When Ga substituting for Hf in rock-salt HfC (Fm-3m) (1 in 16) is calculated with r2SCAN+D3(BJ), the density of states within about 0.4 eV of the Fermi energy is 0.192 states/eV per atom.
We ran DFT (r2SCAN) on Mn substituting for Fe in FePt3 (P4/mmm) (1 in 8) and found that its density of states within about 0.4 eV of the Fermi energy is 0.701 states/eV per atom, its electron spin polarization in an energy window around EF is -4.58 %, its total spin moment per cell is 0.194 μB and its largest local magnetic moment (spin contribution) is 4.226 μB.
We ran DFT (r2SCAN) on the Ga_Sn defect (6-fold site) in trigonal Nb10Sn7 (P-31m) (1/14 substitution) and found that its density of states within about 0.4 eV of the Fermi energy is 0.573 states/eV per atom.
When the Sc_Y defect in tetragonal YCu2Ga2 (I4/mmm) (1/5 substitution) is calculated with r2SCAN+SOC, the density of states within about 0.4 eV of the Fermi energy is 0.455 states/eV per atom.
We ran DFT (r2SCAN) on N substituting for C (site 2 of 3) in TiTa2V3C3 (P3m1) (16.7% N) and found that its density of states within about 0.4 eV of the Fermi energy is 0.500 states/eV per atom.
We ran rev-vdW-DF2 on monoclinic TaMo3Se2S4Te2 (Cm) and found that its density of states within about 0.4 eV of the Fermi energy is 0.305 states/eV per atom.
We ran MS-PBEl on triclinic Ti6RuSi11 (P1) (two widely spaced dopants) and found that its density of states within about 0.4 eV of the Fermi energy is 0.467 states/eV per atom.
We ran DFT-PBEsol on the Co_Zn defect in tetragonal AgZn2Ga (P4/mmm) (1/16 substitution) (remark: doubtful: the k-mesh, or the interpolation on it, may be too coarse) and found that its density of states within about 0.4 eV of the Fermi energy is 0.266 states/eV per atom.
We ran DFT-PBEsol on the V_Sc⁰ defect (site 1 of 2) in tetragonal MgSc4Cu5 (P4/mmm) (40-atom supercell) and found that its density of states within about 0.4 eV of the Fermi energy is 0.727 states/eV per atom.
When the Co_Ir defect in cubic IrPd7 (Fm-3m) (1/4 substitution) is calculated with r2SCAN+rVV10 (remark: doubtful), the density of states within about 0.4 eV of the Fermi energy is 1.304 states/eV per atom.
We ran hybrid DFT (HSE06) on the Ca_i⁰ defect in tetragonal CaSc2In9 (P4/mmm) (24-atom supercell) and found that its density of states within about 0.4 eV of the Fermi energy is 0.376 states/eV per atom.
When Li substituting for Zn in Rh3Zn (I4/mmm) (1 in 8) is calculated with DFT-PBEsol, the density of states within about 0.4 eV of the Fermi energy is 0.890 states/eV per atom.